Calculated properties

NiPt₂Co₂Fe₅(1 1 0) in P4mm, tetragonal, 5.7 Å thick film / PBEsol / net moment 1.94 μB/atom
Sr2CuSi2O7 in P-421m / r2SCAN0 / net moment 0.08 μB/atom
TmRbO₂(11-20) in R-3m, rhombohedral, 3.4 Å thick film / r2SCAN / net moment 0.50 μB/atom
Co₂Fe₇(10-10) in P-3m1, trigonal, 3.4 Å thick film / PBEsol / net moment 2.50 μB/atom